Simulation summary

ZnTe, V<sub>Zn</sub>-H<sub>i</sub> associate, charge -1, C3v symmetry, local vibrational mode: the 2nd highest of 2, a bend or wag of H across its bond to Te, 2-fold degenerate by r2SCAN meta-GGA → fractional contribution of the defect's hydrogen atom to the kinetic energy of the mode 0.96
amorphous In-Ga-Zn oxide (In:Ga:Zn = 3:2:1), In atom (bonded to 6 O at 2.10 to 2.24 Å), defect-free, quenched sample 4 by r2SCAN meta-GGA (remark: such values missed their lab check, which had only other elements; a learned potential made the glass) → ¹¹⁵In quadrupolar coupling constant C_Q 170 MHz, quadrupolar asymmetry parameter η<sub>Q</sub> 0.69
amorphous ternary oxide containing gallium and zinc in a mole ratio of 1 to 1, O atom (bonded to 2 Ga and 2 Zn; to 2 Ga and 1 Zn without the defect; 3.00 Å from the defect) at an O vacancy (charge +2; the missing O was bonded to 2 Ga and 1 Zn; nearest metals Ga at 2.0 Å, Ga at 2.1 Å, Zn at 2.1 Å, Ga at 2.2 Å and Ga at 3.2 Å) by r2SCAN meta-GGA (remark: such values missed their lab check; a learned potential made the glass; includes a lasting rearrangement of the glass) → nuclear quadrupole coupling constant C_Q of ¹⁷O 3.44 MHz, quadrupolar asymmetry parameter η<sub>Q</sub> 0.38
HfZrO<sub>4</sub> (Pc, monoclinic), Ga<sub>Hf</sub>-V<sub>O</sub> associate, polar orthorhombic phase, Hf and Zr in alternate (001) planes, charge -2, spin 1/2, on the O site with 2 Hf and 1 Zr at a mean 2.11 Å, about C1 symmetry, nucleus: Zr with 7 O at 2.05 to 2.30 Å, with the most spin by r2SCAN on HSE06 geometries → N↑ − N↓ in the atom's Voronoi cell 0.252 electrons